Computed values

At the WC level, Sr2ZrPtO6 (No. 87) shows an E_f of -2.64 eV/atom. According to PET-OMat-S (machine-learned potential), LaGaSe2 (No. 8) has an E_f of -1.41 eV/atom. At the r2SCAN level, LiFeSe2 (P63mc) (remark: doubtful: it includes the strain energy of another functional's geometry) shows an E_f of -0.61 eV/atom. At the r2SCAN level, Sc2Ru4GaTl (No. 123) shows an E_f of -0.24 eV/atom. According to PBEsol, HfFe4Co (F-43m) has an E_f of -0.13 eV/atom. At the vdW-DF-cx level, MgAgCl3 (No. 148) (remark: doubtful: it includes the strain energy of another functional's geometry) shows an E_f of -1.49 eV/atom. At the RPA@PBEsol level, Fe3Ni2 (No. 164) (remark: doubtful: it includes the strain energy of another functional's geometry) shows an E_f of 0.22 eV/atom. According to TM, AuHg2GaTe4 (No. 121) (remark: doubtful: it includes the strain energy of another functional's geometry) has an E_f of -0.08 eV/atom. At the r2SCAN level, TiNi2B4 (Immm) (remark: doubtful: it includes the strain energy of another functional's geometry) shows an E_f of -0.58 eV/atom. At the HSE06+D3(BJ) level, SnAu2F8 (No. 2) (remark: doubtful: it includes the strain energy of another functional's geometry) shows an E_f of -1.54 eV/atom. At the SCAN level, Pd3Sn (No. 225) shows an E_f of -0.46 eV/atom. According to r2SCAN, ordered Hg0.25Zn0.75S0.5Te0.5 (No. 160) has an E_f of -0.55 eV/atom. According to HSE06, Mg2ZrRu4Ge (No. 123) has an E_f of -0.36 eV/atom. At the PBEsol level, BaCaRuAlO6 (No. 216) (remark: not the ground state) shows an E_f of -2.34 eV/atom. At the HSE06 level, CrCo2Ir2ZnGa2 (No. 99) (remark: doubtful) shows an E_f of -0.26 eV/atom. At the MACE-MPA-0 (machine-learned potential) level, Mn2Pd4InBi (No. 166) shows an E_f of -0.30 eV/atom. According to LDA, W5Mn3 (No. 139) (remark: doubtful: it includes the strain energy of another functional's geometry) has an E_f of 0.14 eV/atom. According to PBEsol, LiNbS3 (R-3) has an E_f of -1.03 eV/atom. According to PBEsol+D3, ordered SbGaS0.5Se2.5 (No. 164) (remark: doubtful: it includes the strain energy of another functional's geometry) has an E_f of -0.37 eV/atom. At the SevenNet-0 (machine-learned potential) level, ordered HgSe0.375Te0.625 (No. 156) shows an E_f of -0.19 eV/atom. At the PBEsol level, LiCd3Ta2Pd18 (I4mm) shows an E_f of -0.37 eV/atom. At the r2SCAN level, BaMoAsO6 (No. 163) shows an E_f of -2.21 eV/atom. At the mBEEF level, Fe2PtCoNi4 (P4/mmm) (remark: doubtful: it includes the strain energy of another functional's geometry) shows an E_f of -0.20 eV/atom. At the PBEsol level, PdPt3Al8 (No. 221) shows an E_f of -0.82 eV/atom. According to r2SCAN+rVV10, TiIrCoPt (No. 216) (remark: doubtful: it includes the strain energy of another functional's geometry) has an E_f of -0.32 eV/atom. At the HSE06 level, Gd2MnIr4As3 (No. 115) (remark: doubtful: it includes the strain energy of another functional's geometry) shows an E_f of -0.85 eV/atom. At the PBEsol level, K2InBr4Cl (I4mm) shows an E_f of -1.45 eV/atom. At the rev-vdW-DF2 level, Fe2AsTe (No. 194) (remark: doubtful: it includes the strain energy of another functional's geometry) shows an E_f of 0.12 eV/atom. At the rev-vdW-DF2 level, LaPdAl (No. 187) shows an E_f of -0.74 eV/atom. At the r2SCAN level, Ba2Zn2As2O (No. 139) shows an E_f of -1.11 eV/atom. At the rVV10 level, WSnSe4 (No. 8) shows an E_f of -0.16 eV/atom. At the r2SCAN level, HfPt8 (I4/mmm) shows an E_f of -0.57 eV/atom.